DFT results

We ran ωB97X-D3(BJ) on gaseous CF3OCF3⁺ (doublet, cation of: bis(trifluoromethyl) ether) and found that its Hirshfeld spin population on the O atom is 0.89.